DFT results

PET-MAD-S 1.6 (machine-learned potential) run on CsKH2I4 [I422] finished: bulk modulus B0 = 10 GPa